Computed values

Task: estimate the ωB97M-V//ωB97X-D3(BJ) result for the gas-phase dissociation Pt(CO)2(thf)⁻ (in loosely held pieces) → Pt(CO)2⁻ + THF (thf: tetrahydrofuran) (remark: not checked against measurements).
Answer: reaction energy for dissociation at 0 K 0.35 eV

Task: estimate the rev-vdW-DF2 result for SiH2Cl2* → SiH2Cl* + Cl* on Si-terminated CoSi2(111) with 9.0 Cl nm⁻² preadsorbed (in-plane cell area 1.12 nm²) (remark: this method missed its lab check on clean surfaces' barriers; the barrier may be too high, as the path starts above the reactants' lowest state; may include a further rebuilding of the surface).
Answer: saddle-point energy with respect to the gaseous reactant 3.06 eV

Q: What does PBEsol give for nickel cluster (n = 5) on a monolayer MoTe2 support (lowest-energy geometry found, no chemical reaction with the support) (remark: the same calculation in r2SCAN+rVV10 missed its lab check; an atom lies within the surface; rests on an intact structure that is metastable against reacting with the surface)?
A: The E_f/atom, referenced to the bulk metal is 1.53 eV and the cohesive energy per atom of the adsorbed cluster, including its bonding to the surface, vs. free atoms (positive = bound) is 3.93 eV.

Q: What does transition-state theory on r²SCAN+rVV10 give for the ligand transfer F* + SiBr(CH3)3 → Br* + SiF(CH3)3, which hands Br to a top La atom (originally bonded to 9 F) on LaF3 (0001) surface (surface area of 1.33 nm² per cell) (remark: this method missed its lab check on barriers)?
A: The log10 of the rate in s⁻¹ at which a free site reacts over the barrier with the gas at 1 Torr, 150 °C is -2.1, the log10 of the rate in s⁻¹ at which a free site reacts over the barrier with the gas at 1 Torr, 250 °C is -1.7, the log10 of the rate in s⁻¹ at which a free site reacts over the barrier with the gas at 1 Torr, 350 °C is -1.5, the common logarithm of the elementary-step rate constant in s⁻¹ at 150 °C, referenced to the adsorbed state is 3.0, the common logarithm of the elementary-step rate constant in s⁻¹ at 250 °C, referenced to the adsorbed state is 4.5 and the common logarithm of the elementary-step rate constant in s⁻¹ at 350 °C, referenced to the adsorbed state is 5.6.

Q: What does r2SCAN give for vanadium (V, which isn't a vacancy) on Ti's site in anatase TiO2 (I41/amd) (net spin 1 μB at charge 0 and 2 μB at charge -1) (remark: such energies were too low in their lab check)?
A: The vertical absorption energy for exciting an electron from the defect at charge -1 to the conduction band is 0.73 eV.

Q: What does r²SCAN on HSE06 geometries give for gallium substituting for phosphorus in zinc-blende InP (charge 0, spin 1, about C3v symmetry, nucleus: In with 1 Ga at 2.54 Å and 3 P at 2.57 Å, 2.54 Å from the atom with the most spin) (remark: the ground state is unsure)?
A: The net spin within the atom's Voronoi cell is 0.001 electrons.

Q: What does r2SCAN give for Nb-substituted beta-Ga2O3 (C2/m, Ga-site fraction 1.67%, dopant concentration 6.3×10²⁰ cm⁻³) (neutral dopants periodically arranged on C_s sites with 6-fold oxygen coordination, undoped lattice constants from r2SCAN, SOC omitted) (remark: not checked against measurements; dopant states pin the Fermi level, so the carrier count is an estimate)?
A: The total spin moment per impurity is 1.07 Bohr magnetons, the magnetisation projected onto the Nb atom is 0.83 Bohr magnetons and the spin moment on the atoms adjacent to Nb is 0.00 Bohr magnetons.

Task: estimate the G0W0@ωB97X-D3(BJ)//ωB97X-D3(BJ) result for gaseous GaBr3 (name: gallium tribromide) (remark: not checked against measurements).
Answer: electron binding energy of occupied level 8, numbered downward from the highest with degenerate levels taken together 24.8 eV, electron binding energy of occupied level 9, numbered downward from the highest with degenerate levels taken together 28.2 eV and electron binding energy of occupied level 10, numbered downward from the highest with degenerate levels taken together 28.2 eV

Q: What does HSE06 ΔSCF give for an O atom (bonded to 3 Al at 1.80 to 1.90 Å; 2.8 Å from the defect's centre; 1.0 Å into the amorphous Al2O3 from the interface) at an O vacancy with added F (charge +1; 0.9 Å into the amorphous Al2O3 from the interface) in a stack of amorphous Al2O3 on amorphous InGaZnO4 (remark: atoms' shifts narrowly missed their lab check; one small model of the interface; includes a wider rearrangement of the stack; atoms move off their sites)?
A: The O 1s core-level shift with respect to the mean binding energy in the interior of a-Al2O3 without the defect is 1.13 eV.

Task: estimate the ωB97M-V//r²SCAN+rVV10 result for Hf(NEtMe)4 adsorbed on bare bixbyite Y2O3(111) (not dissociated, surface concentration 0.52E14 cm-2) (remark: not checked against measurements).
Answer: E_ad (negative values indicate attraction to the surface) -3.52 eV

Q: What does HSE06-D3(BJ)//r²SCAN+rVV10 with a ωB97M-V cluster correction give for the etch step (*Si)SiCl3 + H2O(g) → *SiH + SiCl3(OH)(g) (H2O breaking the last Si-Si back bond; once the site has reacted with 2 Cl2) on Cl-terminated Si(100)-(2×1) (one Cl per dimer atom) (simulation cell of 1.18 nm²) (remark: not checked against measurements; includes the strain of a crowded layer; may include the relief of strain in an etched pit)?
A: The relative energy of the separated products (separated reactants = 0) is -3.06 eV, the adsorbed product complex energy with respect to the isolated reactants is -3.51 eV and the desorption energy E_des of the volatile product is 0.45 eV.

Q: What does r²SCAN on r²SCAN+rVV10 geometries give for a B atom (in B2H6; bonded to 4 H, and to Hf of the surface) of reacted B2H6 (rearranged) on fluorinated monoclinic HfO2(001) surface with 7.6 bridging F atoms per nm² (θ = 0.95 nm⁻²) (remark: one of several forms of this termination; the surface is metastable, as it has a lower form; other products may be lower)?
A: The ground-state q_Bader(B) is 1.75 e, the Bader atomic charge q(B) in the core-hole final state, hole charge counted is -0.05 e and the adsorbate Bader electron gain in the core-hole state (overstates charge transfer) is 0.19.

Q: What does r²SCAN+rVV10//rev-vdW-DF2 give for breakdown of HCOOH* into HCO* and OH* on an Mo(321) surface carrying a preadsorbed I layer of 5.4 atoms per nm² (in-plane cell area 1.11 nm²) (remark: not checked against measurements; the layer rearranges into a higher form than its reference, and a lower one may exist)?
A: The reaction energy E_rxn, non-interacting separate adsorbates is -1.58 eV.

Q: What does LAK on r²SCAN geometries give for the P-4m2 phase of GaAlAs2 in which oxygen substitutes for 6.25% of the arsenic atoms (1.4×10²¹ dopants per cm³) (ordered alloy, periodic array of neutral dopants, at the undoped r2SCAN lattice, site symmetry mm2, no spin-orbit coupling) (remark: not checked against measurements; another form is close in energy, and other methods may prefer it; one dopant per cell can't show mixed charge states)?
A: The ratio of free-carrier concentration in the host bands to dopant concentration is 0.00.

Task: estimate the PBEsol ΔSCF on r²SCAN+rVV10 geometries result for a C atom (bonded to 3 H and N; one of 6 alike) of intact adsorbed ZrCp(NMe2)3 on clean (010) face of orthorhombic NiSi (Pnma, shortest axis b) (θ = 0.44 nm⁻²) (remark: not checked against measurements; the thin slab distorts; the surface is metastable, as it has a lower form; partly dissociated, with a bond stretched by over 18%; a charge-transfer final state, so the main line may lie higher).
Answer: C 1s XPS chemical shift vs. C bonded to 3 H and N in gas-phase CpZr[N(CH3)2]3 (adsorbate-free surface work function added) -0.01 eV

Q: What does PBEsol give for interstitial He at the 1/2⟨110⟩ 60° dislocation in Pt (Fm-3m) (Burgers vector 1/2⟨110⟩, line along ⟨110⟩, glide plane (111), one defect per 8.3 Å of line)?
A: The distance between He and its closest neighboring atom in the bulk is 1.98 Å and the Löwdin partial charge of He in bulk material is 0.09 e.